Relaxed structures from a DFT study of a Si vacancy near the interface of HfO2/SiO2 on Si0.75Ge0.25(001) strained to Si

They can include metastable forms and reference structures, such as a clean host or a free molecule. Learned potentials proposed many of the starting structures, and made any amorphous part.

A periodic cell (Ge22H4Hf33O130Si99, charge +2), relaxed in r2SCAN:
288
Lattice="10.8885 0 0 0 10.8885 0 1.0626 -0.3853 38.1647" pbc="T T T"
Si 1.87 7.132 0.12
O 9.076 7.648 0.127
O 2.823 2.717 0.162
Si 3.957 3.895 0.235
Si 4.042 9.424 0.29
Si 1.554 1.71 0.358
Si 7.57 6.98 0.395
Si 7.498 1.856 0.52
Si 9.141 3.63 0.552
Ge 5.766 8.252 1.5
Si 2.916 5.609 1.63
Ge 2.665 10.831 1.633
Si 5.633 2.816 1.651
Si 8.486 0.197 1.801
Ge 0.058 2.77 1.816
Ge 8.444 5.448 1.926
Si 4.211 1.363 2.945
Ge 1.51 4.261 3.038
Si 4.366 6.892 2.99
Ge 7.028 9.685 2.992
Si 1.263 9.34 3.084
Si 6.921 4.127 3.192
Si 9.963 7.014 3.161
Si 9.742 1.388 3.291
Si 5.566 0.097 4.418
Ge 2.906 2.776 4.394
Si 2.909 8.214 4.361
Ge 8.382 8.257 4.448
Si 0.218 -0.017 4.545
Si 8.319 2.799 4.541
Si 5.609 5.544 4.486
Si 0.213 5.557 4.558
Si 1.571 1.403 5.844
Si 6.958 1.395 5.798
Si 4.257 4.153 5.788
Si 1.632 6.867 5.821
Si 7.004 6.866 5.843
Si 4.251 9.583 5.785
Si 9.713 4.16 5.873
Si 9.713 9.588 5.876
Si 2.949 0.083 7.206
Ge 8.322 0.051 7.228
Ge 5.596 2.771 7.184
Si 11.084 2.768 7.214
Ge 2.929 5.494 7.238
Si 8.379 5.542 7.23
Si 5.628 8.233 7.199
Ge 11.087 8.18 7.208
Si 4.281 1.409 8.615
Si 9.72 1.415 8.579
Si 1.537 4.129 8.594
Ge 6.989 4.161 8.581
Si 4.324 6.849 8.595
Si 9.72 6.853 8.636
Ge 1.565 9.605 8.582
Si 6.974 9.564 8.609
Si 2.938 2.823 9.95
Si 11.024 0.038 9.962
Si 5.668 0.065 9.98
Ge 8.344 2.74 10.009
Si 5.631 5.503 10.011
Si 11.084 5.483 9.985
Ge 2.951 8.206 10.003
Si 8.351 8.224 9.989
Si 1.547 1.423 11.171
Si 9.694 4.152 11.321
Si 6.989 6.864 11.333
Si 4.362 9.588 11.325
Si 6.984 1.373 11.438
Si 4.298 4.14 11.401
Si 1.548 6.835 11.36
Si 9.678 9.582 11.395
Ge 2.942 0.129 12.563
Ge 11.048 2.687 12.594
Si 2.96 5.561 12.742
Si 11.08 8.206 12.719
Si 8.32 0.007 12.845
Si 5.647 2.758 12.811
Ge 8.329 5.503 12.754
Ge 5.678 8.224 12.799
Ge 1.549 4.103 13.921
Si 1.629 9.613 13.91
Si 9.761 1.343 14.098
Si 4.277 1.351 14.118
Si 9.739 6.875 14.12
Si 6.974 4.126 14.2
Si 4.223 6.937 14.212
Ge 7.02 9.557 14.397
Si 0.531 0.191 15.347
Si 2.623 2.525 15.272
Si 10.916 5.24 15.289
Si 8.705 2.989 15.364
Si 3.239 8.783 15.394
Si 5.822 5.78 15.488
Si 5.038 10.444 15.457
Si 8.242 7.855 15.67
O 1.548 1.399 15.767
O 9.81 4.125 15.825
O 7.046 6.777 15.902
H 0.81 5.849 16.382
O 3.061 3.333 16.598
O 8.162 2.198 16.676
O 11.174 10.244 16.733
O 2.445 8.632 16.842
H 5.281 -0.013 16.862
O 5.087 5.43 16.891
O 8.89 8.09 17.151
Si 1.258 9.356 17.715
O 6.45 3.555 18.03
Si 2.582 3.388 18.149
Si 7.834 2.722 18.18
O 1.05 3.968 18.231
O 10.02 5.904 18.151
Si 5.297 4.659 18.294
Si 9.773 7.489 18.39
O 11.203 8.245 18.408
O 2.69 1.9 18.738
O 9.206 3.471 18.659
O 3.81 4.234 18.816
Si 10.488 4.487 18.817
O 1.969 10.263 18.84
O 7.417 1.503 19.123
O 5.953 5.583 19.447
Si 2.074 0.758 19.687
O 8.976 7.712 19.803
O 0.571 1.28 20.033
O 6.67 10.053 20.118
Si 7.531 0.528 20.398
O 10.725 4.742 20.38
O 9.132 0.249 20.548
O 2.939 0.559 21.026
Si 6.389 5.179 20.96
Si 10.386 1.02 21.188
O 7.832 4.518 21.216
Si 9.189 7.976 21.395
Hf 6.001 8.787 21.455
O 5.286 4.138 21.572
O 6.387 6.648 21.666
O 10.366 8.939 21.717
O 7.091 1.183 21.798
O 3.252 5.735 21.796
O 10.021 2.4 22.036
Hf 9.709 4.444 21.983
O 4.153 8.209 22.03
O 9.323 6.566 22.246
O 7.852 8.562 22.218
O 2.853 3.118 22.305
Si 3.889 4.343 22.327
O 1.551 7.68 22.278
O 11.037 0.262 22.466
Si 3.012 7.162 22.503
O 5.386 10.263 22.715
Hf 3.156 1.012 22.938
O 11.293 4.795 23.284
Hf 0.694 9.214 23.255
O 2.583 9.934 23.429
Hf 7.577 6.616 23.486
Hf 6.581 0.825 23.681
O 4.91 1.942 23.732
O 1.587 1.789 23.869
O 3.84 4.578 23.985
O 6.471 4.977 23.96
Hf 10.431 1.516 24.084
O 8.406 1.964 24.15
O 8.858 4.838 24.093
O 3.34 7.18 24.181
O 5.876 7.588 24.193
Hf 1.847 3.803 24.302
Hf 4.437 9.165 24.258
O 11.462 7.802 24.788
Hf 10.431 6.008 24.862
O 8.732 7.433 24.931
O 10.629 10.577 24.861
O 6.216 10.118 25.029
Hf 5.039 5.893 25.116
O 3.716 0.316 25.192
Hf 7.508 3.581 25.158
O 10.993 3.05 25.387
O 1.375 5.453 25.604
O 6.584 1.639 25.697
Hf 4.545 2.176 25.863
O 2.715 2.983 26.028
O 5.589 3.984 26.076
Hf 2.156 7.291 26.124
O 3.715 8.746 26.162
O 6.702 6.233 26.463
O 3.757 5.99 26.636
O 9.774 5.946 26.737
O 8.595 9.743 26.655
Hf 8.287 7.562 26.913
Hf 10.512 10.397 26.907
Hf 6.811 10.614 26.89
O 1.449 0.746 26.98
O 1.274 9.093 26.988
Hf 3.02 10.449 27.025
O 7.991 3.717 27.061
O 9.916 1.425 27.163
Hf 0.927 2.682 27.267
O 4.69 0.855 27.494
O 6.5 8.775 27.693
Hf 6.503 4.876 28.028
O 9.971 7.905 28.135
O 1.942 6.868 28.19
O 7.263 1.087 28.341
O 10.386 3.866 28.341
O 2.231 3.748 28.443
Hf 8.87 2.45 28.52
O 4.896 3.62 28.594
Hf 3.373 5.433 28.598
O 8.013 6.137 28.694
Hf 9.942 5.806 28.844
O 5.213 6.35 28.985
O 2.772 9.674 28.984
O 10.611 10.296 29
Hf 0.839 8.483 29.061
Hf 5.597 1.835 29.34
O 0.92 1.812 29.49
Hf 5.78 8.289 29.519
O 7.284 3.418 29.554
O 5.398 10.426 29.798
O 3.728 1.446 30.039
O 11.067 6.886 30.214
Hf 2.361 2.909 30.304
O 9.268 1.824 30.422
O 2.902 5.063 30.496
O 7.39 8.2 30.522
Hf 3.586 10.312 30.643
Hf 10.887 0.444 30.715
O 9.517 4.6 30.878
O 4.405 8.415 31.026
O 0.941 9.309 30.983
O 5.848 2.444 31.397
Hf 7.915 3.186 31.536
O 1.939 0.797 31.752
O 1.057 3.627 31.759
Si 10.572 4.425 32.073
Hf 11.166 7.769 32.141
Si 7.718 8.375 32.091
O 3.505 3.334 32.194
O 7.088 4.865 32.279
O 2.4 7.142 32.33
O 9.891 0.042 32.437
O 9.188 7.818 32.351
Hf 2.501 5.119 32.521
O 7.469 9.906 32.525
Si 4.824 2.55 32.666
O 11.232 5.747 32.721
O 7.813 1.666 32.8
O 3.216 9.786 32.843
O 6.513 7.537 32.897
Hf 4.045 7.9 33.032
Si 8.425 0.213 33.094
Si 2.738 0.421 33.139
O 4.243 1.081 33.067
O 4.729 5.901 33.13
O 9.785 3.513 33.2
Si 6.38 5.897 33.261
O 5.409 3.279 34.012
O 11.361 8.593 33.978
O 1.916 0.719 34.47
O 2.345 5.094 34.512
O 8.31 0.065 34.735
O 7.187 5.829 34.698
Si 9.991 3.399 34.853
O 3.312 7.565 34.913
O 11.495 2.829 35.243
O 9.292 7.474 35.303
Si 10.782 8.113 35.346
O 8.772 2.533 35.437
O 9.691 4.913 35.354
O 3.47 2.483 35.519
Si 5.093 2.752 35.535
Si 2.478 6.322 35.502
Si 1.94 1.897 35.594
Si 8.538 6.044 35.571
Si 7.816 1.242 35.727
O 6.199 1.547 35.686
O 11.783 6.845 36.008
O 11.115 8.986 36.706
O 5.387 3.758 36.801
O 2.967 5.793 36.955
O 1.831 1.23 37.074
O 8.078 6.034 37.133
O 8.133 0.809 37.25
H 5.626 9.725 37.245
H 10.695 3.739 37.411
Si 11.565 7.68 37.643
O 3.978 7.943 37.974

A periodic cell (Ge22H4Hf33O130Si99), relaxed in r2SCAN:
288
Lattice="10.8885 0 0 0 10.8885 0 1.0626 -0.3853 38.1647" pbc="T T T"
O 2.87 2.632 0.118
Si 4.109 3.696 0.126
Si 9.855 9.118 0.105
O 8.584 8.082 0.212
Si 1.68 7.628 0.289
Si 3.566 9.12 0.3
Si 1.534 1.719 0.354
Si 7.322 7.054 0.411
Si 7.546 1.748 0.509
Si 9.085 3.635 0.532
O 3.606 5.129 0.652
Ge 5.48 8.204 1.505
Si 5.666 2.697 1.649
Ge 2.521 10.775 1.637
Si 8.656 10.862 1.625
Ge 10.918 2.81 1.79
Ge 8.408 5.531 1.841
Si 2.663 5.915 1.761
Si 4.14 1.322 2.934
Ge 6.943 9.658 2.879
Ge 1.432 4.321 3.049
Si 6.894 4.155 3.131
Si 9.724 1.335 3.206
Si 4.232 6.945 3.151
Si 9.947 7.11 3.17
Si 1.151 9.297 3.171
Ge 2.847 2.786 4.344
Si 5.54 0.073 4.362
Si 8.278 2.762 4.45
Ge 8.27 8.263 4.405
Si 5.552 5.517 4.484
Si 2.824 8.268 4.488
Si 0.134 -0.012 4.577
Si 0.128 5.583 4.562
Si 1.521 1.419 5.83
Si 6.897 1.405 5.759
Si 4.19 4.138 5.784
Si 9.642 4.143 5.837
Si 6.941 6.856 5.836
Si 4.225 9.623 5.821
Si 1.538 6.873 5.869
Si 9.601 9.59 5.872
Si 2.904 0.112 7.208
Ge 8.243 0.074 7.215
Ge 5.541 2.76 7.155
Si 11.025 2.776 7.194
Ge 2.869 5.491 7.229
Si 8.318 5.524 7.209
Si 5.579 8.233 7.196
Ge 10.987 8.195 7.209
Si 4.231 1.427 8.625
Si 9.662 1.426 8.57
Si 1.478 4.132 8.592
Ge 6.92 4.159 8.571
Si 9.649 6.842 8.635
Si 4.262 6.855 8.591
Ge 1.498 9.619 8.567
Si 6.918 9.573 8.61
Si 10.968 0.049 9.943
Si 2.885 2.834 9.947
Si 5.612 0.07 9.976
Ge 8.288 2.753 9.987
Si 5.572 5.508 9.99
Si 11.027 5.488 9.979
Ge 2.89 8.218 9.979
Si 8.292 8.228 9.979
Si 1.492 1.431 11.168
Si 9.639 4.155 11.32
Si 6.928 6.867 11.327
Si 4.3 9.596 11.323
Si 6.939 1.381 11.428
Si 4.247 4.154 11.397
Si 1.499 6.844 11.354
Si 9.632 9.586 11.384
Ge 2.89 0.138 12.543
Ge 10.997 2.697 12.575
Ge 8.278 5.515 12.73
Si 2.914 5.573 12.735
Si 11.035 8.22 12.708
Si 8.276 0.015 12.832
Si 5.6 2.766 12.794
Ge 5.621 8.228 12.781
Ge 1.507 4.104 13.915
Si 1.586 9.626 13.911
Si 4.231 1.357 14.102
Si 9.719 1.35 14.094
Si 9.692 6.884 14.107
Si 6.931 4.133 14.189
Si 4.183 6.938 14.216
Ge 6.978 9.558 14.383
Si 0.494 0.208 15.338
Si 2.591 2.531 15.254
Si 8.664 3.001 15.342
Si 10.868 5.247 15.261
Si 3.205 8.793 15.377
Si 4.995 10.447 15.434
Si 5.791 5.786 15.475
Si 8.203 7.864 15.654
O 1.515 1.412 15.777
O 9.764 4.138 15.826
O 7.01 6.784 15.913
H 0.754 5.858 16.362
O 3.046 3.333 16.59
O 8.134 2.216 16.674
O 11.142 10.273 16.744
H 5.227 -0.005 16.842
O 2.419 8.655 16.843
O 5.08 5.426 16.898
O 8.858 8.089 17.15
Si 1.231 9.377 17.704
Si 2.575 3.393 18.136
O 6.447 3.563 18.081
Si 7.834 2.729 18.178
O 1.046 3.978 18.237
O 10.005 5.916 18.175
Si 5.288 4.668 18.301
Si 9.751 7.504 18.38
O 11.178 8.265 18.406
O 2.681 1.907 18.74
O 9.207 3.472 18.668
O 3.801 4.234 18.82
Si 10.483 4.495 18.816
O 1.94 10.27 18.852
O 7.436 1.5 19.122
O 5.931 5.598 19.464
Si 2.065 0.766 19.685
O 8.969 7.734 19.811
O 0.57 1.301 20.052
O 6.681 10.061 20.133
Si 7.54 0.54 20.403
O 10.726 4.74 20.385
O 9.138 0.257 20.579
O 2.936 0.57 21.027
Si 6.396 5.189 20.965
Si 10.393 1.034 21.21
O 7.84 4.528 21.222
Si 9.194 7.987 21.399
Hf 6.014 8.791 21.464
O 5.3 4.147 21.592
O 6.401 6.656 21.679
O 10.375 8.943 21.737
O 7.091 1.203 21.797
O 3.266 5.744 21.817
Hf 9.72 4.457 21.991
O 4.166 8.216 22.047
O 10.033 2.412 22.061
O 9.327 6.575 22.248
O 7.862 8.574 22.233
O 2.865 3.129 22.319
Si 3.903 4.351 22.346
O 1.565 7.686 22.296
O 11.049 0.271 22.483
Si 3.026 7.17 22.524
O 5.398 10.271 22.72
Hf 3.165 1.018 22.938
O 11.306 4.804 23.297
Hf 0.705 9.222 23.272
O 2.595 9.941 23.437
Hf 7.59 6.627 23.503
Hf 6.594 0.837 23.682
O 4.921 1.95 23.729
O 1.605 1.795 23.883
O 3.855 4.584 24.004
O 6.484 4.99 23.972
Hf 10.449 1.526 24.11
O 8.873 4.851 24.108
O 8.423 1.968 24.159
O 3.357 7.188 24.199
O 5.891 7.598 24.21
Hf 1.858 3.811 24.321
Hf 4.453 9.177 24.271
O 11.481 7.81 24.805
Hf 10.449 6.017 24.885
O 8.753 7.44 24.946
O 10.649 10.581 24.872
O 6.246 10.129 25.027
Hf 5.054 5.901 25.143
O 3.741 0.318 25.193
Hf 7.519 3.59 25.165
O 11.018 3.061 25.406
O 1.399 5.463 25.617
O 6.597 1.652 25.693
Hf 4.559 2.184 25.861
O 2.734 2.993 26.047
O 5.604 3.989 26.085
Hf 2.18 7.297 26.153
O 3.738 8.755 26.174
O 6.727 6.242 26.474
O 3.781 6.001 26.667
O 8.627 9.748 26.669
O 9.809 5.97 26.76
Hf 6.844 -0.264 26.89
Hf 8.321 7.564 26.936
Hf 10.544 10.405 26.925
O 1.474 0.758 26.979
O 1.299 9.098 27.003
Hf 3.039 10.458 27.04
O 8.015 3.735 27.056
O 9.944 1.434 27.166
Hf 0.966 2.699 27.306
O 4.707 0.874 27.491
O 6.516 8.792 27.682
Hf 6.533 4.893 28.049
O 1.981 6.894 28.217
O 9.991 7.914 28.174
O 7.291 1.109 28.326
O 10.41 3.888 28.344
Hf 8.899 2.47 28.517
O 2.262 3.789 28.467
O 4.928 3.655 28.618
Hf 3.405 5.463 28.662
O 8.043 6.149 28.707
Hf 9.975 5.822 28.899
O 5.255 6.373 28.999
O 2.79 9.712 28.995
O 10.645 10.309 29.002
Hf 0.858 8.485 29.104
Hf 5.625 1.854 29.337
O 0.957 1.851 29.473
Hf 5.808 8.316 29.517
O 7.331 3.442 29.555
O 5.438 10.467 29.79
O 3.753 1.489 30.035
O 11.113 6.892 30.244
Hf 2.384 2.955 30.343
O 9.31 1.847 30.41
O 7.427 8.212 30.493
O 2.929 5.088 30.55
Hf 3.628 10.348 30.645
Hf 10.935 0.461 30.707
O 9.584 4.626 30.891
O 4.428 8.447 30.995
O 0.956 9.321 31.005
O 5.898 2.429 31.37
Hf 7.974 3.184 31.549
O 1.961 0.824 31.729
O 1.098 3.631 31.823
Si 10.621 4.457 32.11
Si 7.768 8.352 32.066
O 3.549 3.342 32.203
O 7.115 4.86 32.247
Hf 11.218 7.811 32.244
O 9.22 7.758 32.303
O 9.935 0.05 32.391
O 2.441 7.153 32.393
O 7.527 9.887 32.493
Si 4.862 2.527 32.626
Hf 2.569 5.135 32.655
O 7.856 1.64 32.78
O 11.294 5.757 32.787
O 3.215 9.787 32.794
O 6.547 7.532 32.862
O 4.265 1.054 32.995
Hf 4.116 7.922 33.038
Si 8.481 0.188 33.071
Si 2.747 0.416 33.116
O 4.768 5.903 33.086
O 9.784 3.539 33.198
Si 6.416 5.889 33.242
O 5.478 3.218 33.962
O 11.201 8.743 33.992
O 1.923 0.71 34.441
O 2.596 5.216 34.634
O 8.41 0.004 34.7
O 7.208 5.814 34.67
Si 9.999 3.392 34.862
O 3.468 7.707 34.901
O 11.536 2.847 35.19
O 9.286 7.451 35.323
O 8.802 2.469 35.4
Si 5.16 2.608 35.45
O 9.665 4.878 35.391
Si 10.784 8.121 35.408
O 6.232 1.366 35.527
O 3.521 2.413 35.454
Si 1.964 1.889 35.567
Si 8.536 6.041 35.595
Si 2.521 6.544 35.561
Si 7.86 1.162 35.683
O 11.842 6.938 35.702
O 5.556 3.542 36.709
O 10.885 9.162 36.675
O 1.829 1.247 37.047
O 8.001 6.019 37.127
O 2.941 6.294 37.106
H 5.005 9.235 37.111
O 8.126 0.768 37.218
H 10.663 3.642 37.368

A periodic cell (Ge22H4Hf33O130Si99), relaxed in r2SCAN:
288
Lattice="10.8885 0 0 0 10.8885 0 1.0626 -0.3853 38.1647" pbc="T T T"
Si 9.825 9.091 0.034
O 2.864 2.643 0.117
Si 3.949 3.876 0.227
O 8.606 8.03 0.162
O 0.382 8.282 0.221
Si 4.025 9.42 0.284
Si 1.554 1.689 0.351
Si 7.356 7.011 0.415
Si 7.557 1.74 0.511
Si 9.135 3.6 0.531
Si 2.772 5.665 1.403
Si 5.662 2.754 1.614
Ge 5.633 8.208 1.551
Ge 2.602 10.767 1.62
Si 8.722 10.812 1.567
Ge 0.063 2.757 1.789
Ge 8.463 5.493 1.822
Si 4.2 1.316 2.912
Si 4.241 6.81 2.93
Ge 7.072 9.626 2.909
Ge 1.525 4.276 2.958
Si 6.959 4.112 3.115
Si 10.02 7.059 3.136
Si 1.238 9.242 3.122
Si 9.778 1.262 3.176
Si 5.611 0.037 4.317
Ge 2.902 2.759 4.316
Si 8.339 2.696 4.415
Si 5.579 5.484 4.399
Si 2.899 8.143 4.371
Ge 8.371 8.213 4.406
Si 0.222 5.528 4.492
Si 0.211 10.816 4.535
Si 6.952 1.361 5.736
Si 4.25 4.11 5.745
Si 4.283 9.54 5.727
Si 1.578 1.375 5.788
Si 9.716 4.091 5.773
Si 1.607 6.819 5.819
Si 6.977 6.813 5.774
Si 9.687 9.547 5.858
Si 2.966 0.043 7.135
Ge 5.596 2.723 7.117
Si 8.368 5.471 7.138
Si 5.634 8.189 7.148
Ge 8.306 0.029 7.183
Si 11.082 2.73 7.155
Ge 2.929 5.449 7.198
Ge 11.065 8.142 7.177
Si 9.718 1.386 8.539
Ge 6.98 4.117 8.53
Ge 1.565 9.575 8.531
Si 4.281 1.371 8.568
Si 1.532 4.086 8.556
Si 4.319 6.817 8.557
Si 9.697 6.791 8.581
Si 6.971 9.527 8.57
Si 5.662 0.027 9.935
Si 11.026 0.003 9.905
Si 2.935 2.777 9.903
Si 11.072 5.441 9.939
Si 8.344 8.178 9.938
Ge 8.34 2.712 9.956
Si 5.629 5.466 9.952
Ge 2.949 8.178 9.951
Si 1.539 1.388 11.139
Si 9.687 4.115 11.293
Si 1.543 6.802 11.316
Si 6.979 6.825 11.296
Si 9.681 9.541 11.345
Si 4.352 9.56 11.295
Si 6.984 1.34 11.393
Si 4.296 4.107 11.355
Ge 2.937 0.099 12.52
Ge 11.042 2.655 12.548
Si 2.959 5.529 12.697
Ge 8.325 5.475 12.707
Si 11.08 8.176 12.677
Si 8.322 -0.028 12.795
Si 5.645 2.726 12.764
Ge 5.668 8.186 12.751
Ge 1.55 4.068 13.887
Si 1.626 9.586 13.883
Si 4.272 1.325 14.082
Si 9.753 1.313 14.068
Si 9.734 6.848 14.087
Si 6.97 4.095 14.166
Si 4.221 6.902 14.187
Ge 7.021 9.518 14.351
Si 2.626 2.498 15.236
Si 10.908 5.207 15.239
Si 0.529 0.17 15.307
Si 8.698 2.963 15.326
Si 3.241 8.76 15.358
Si 5.038 10.409 15.404
Si 5.825 5.751 15.454
Si 8.24 7.829 15.634
O 1.553 1.371 15.746
O 9.804 4.096 15.803
O 7.049 6.746 15.888
H 0.789 5.81 16.347
O 3.055 3.299 16.582
O 8.167 2.188 16.665
O 11.173 10.242 16.716
H 5.277 -0.048 16.812
O 2.458 8.641 16.831
O 5.107 5.403 16.878
O 8.883 8.065 17.133
Si 1.26 9.357 17.687
Si 2.588 3.371 18.128
O 6.469 3.543 18.056
Si 7.854 2.709 18.165
O 1.063 3.965 18.242
O 10.024 5.899 18.169
Si 5.308 4.646 18.283
Si 9.775 7.489 18.37
O 11.205 8.243 18.387
O 2.68 1.891 18.746
O 9.222 3.457 18.66
O 3.821 4.21 18.8
Si 10.497 4.48 18.816
O 1.948 10.256 18.844
O 7.448 1.489 19.121
O 5.942 5.569 19.456
Si 2.06 0.749 19.688
O 8.995 7.729 19.802
O 0.56 1.275 20.054
O 6.666 10.064 20.143
Si 7.529 0.54 20.413
O 10.722 4.726 20.388
O 9.125 0.251 20.605
O 2.922 0.561 21.038
Si 6.383 5.18 20.969
Si 10.387 1.027 21.221
O 7.828 4.523 21.241
Si 9.192 7.983 21.395
Hf 5.997 8.792 21.472
O 5.282 4.147 21.602
O 6.38 6.652 21.675
O 7.07 1.21 21.802
O 3.252 5.745 21.833
O 10.363 8.945 21.752
Hf 9.713 4.457 21.996
O 10.027 2.41 22.067
O 4.149 8.219 22.059
O 9.318 6.573 22.248
O 7.851 8.565 22.222
O 2.848 3.131 22.33
O 1.549 7.686 22.315
Si 3.887 4.352 22.36
O 11.045 0.275 22.499
Si 3.011 7.172 22.54
O 5.392 10.269 22.733
Hf 3.143 1.024 22.948
O 11.289 4.806 23.312
Hf 0.691 9.225 23.288
Hf 7.574 6.626 23.501
O 2.582 9.945 23.452
Hf 6.576 0.845 23.69
O 4.9 1.951 23.738
O 1.59 1.804 23.902
O 3.838 4.583 24.02
O 6.464 4.997 23.989
Hf 10.433 1.533 24.122
O 8.856 4.856 24.115
O 8.406 1.974 24.168
O 3.342 7.191 24.215
O 5.876 7.603 24.212
Hf 1.84 3.819 24.342
Hf 4.439 9.182 24.284
O 11.461 7.817 24.822
Hf 10.428 6.025 24.896
O 10.63 10.592 24.891
O 8.726 7.444 24.951
O 6.219 10.141 25.045
O 3.715 0.331 25.21
Hf 7.501 3.598 25.178
Hf 5.033 5.911 25.159
O 10.998 3.065 25.425
O 1.376 5.471 25.634
O 6.576 1.664 25.703
Hf 4.536 2.194 25.875
O 2.713 3.005 26.073
O 5.584 4 26.102
Hf 2.16 7.304 26.174
O 3.714 8.765 26.187
O 6.695 6.263 26.491
O 3.759 6.007 26.689
O 8.599 9.762 26.681
O 9.784 5.984 26.77
Hf 6.818 -0.248 26.908
Hf 8.294 7.578 26.944
Hf 10.517 10.416 26.945
O 1.449 0.769 27.006
O 1.275 9.111 27.02
O 7.99 3.75 27.071
Hf 3.015 10.47 27.052
O 9.917 1.445 27.188
Hf 0.942 2.71 27.33
O 4.681 0.89 27.509
O 6.486 8.812 27.703
Hf 6.502 4.909 28.061
O 1.955 6.906 28.237
O 9.967 7.933 28.181
O 7.257 1.127 28.347
O 10.382 3.902 28.36
Hf 8.869 2.483 28.533
O 2.231 3.801 28.499
O 4.898 3.672 28.635
Hf 3.375 5.473 28.694
O 8.019 6.162 28.714
Hf 9.949 5.838 28.907
O 5.226 6.386 29.019
O 2.765 9.722 29.01
O 10.615 10.328 29.026
Hf 0.832 8.505 29.119
Hf 5.592 1.875 29.366
O 0.926 1.866 29.507
Hf 5.764 8.332 29.534
O 7.298 3.46 29.57
O 5.405 10.486 29.817
O 3.723 1.508 30.059
O 11.083 6.911 30.255
O 9.276 1.868 30.427
Hf 2.353 2.97 30.381
O 7.379 8.212 30.511
O 2.901 5.1 30.588
Hf 10.898 0.482 30.737
Hf 3.592 10.363 30.664
O 9.556 4.648 30.905
O 4.387 8.461 31.018
O 0.925 9.342 31.024
O 5.847 2.487 31.402
Hf 7.935 3.221 31.558
O 1.941 0.845 31.754
O 1.065 3.644 31.855
Si 10.589 4.472 32.127
Si 7.729 8.367 32.081
Hf 11.18 7.819 32.248
O 3.503 3.36 32.259
O 7.078 4.897 32.256
O 9.181 7.769 32.307
O 9.885 0.101 32.429
O 2.401 7.171 32.422
O 7.493 9.908 32.486
Si 4.833 2.569 32.681
Hf 2.535 5.155 32.707
O 7.792 1.676 32.78
O 11.261 5.771 32.808
O 3.201 9.818 32.82
O 6.51 7.556 32.894
O 4.253 1.088 33.047
Si 8.415 0.226 33.082
Si 2.736 0.449 33.141
O 4.724 5.926 33.113
Hf 4.072 7.944 33.071
O 9.745 3.556 33.212
Si 6.373 5.912 33.26
O 5.434 3.281 34.019
O 11.138 8.776 33.979
O 1.903 0.738 34.46
O 8.268 0.056 34.707
O 2.563 5.233 34.703
O 7.156 5.814 34.691
Si 9.97 3.417 34.874
O 3.407 7.72 34.928
O 11.5 2.864 35.206
O 9.209 7.477 35.316
O 8.773 2.503 35.421
O 9.639 4.907 35.393
Si 10.709 8.144 35.384
O 3.464 2.486 35.485
Si 5.09 2.756 35.54
Si 1.93 1.913 35.588
Si 8.492 6.052 35.602
Si 2.449 6.573 35.63
Si 7.808 1.224 35.725
O 6.193 1.548 35.699
O 11.747 6.932 35.657
O 10.823 9.197 36.636
O 5.36 3.775 36.784
O 1.822 1.234 37.054
O 7.969 6 37.137
O 8.157 0.754 37.219
H 5.705 9.802 37.332
H 10.711 3.608 37.365
O 4.079 7.911 37.819
Si 2.774 6.944 37.962
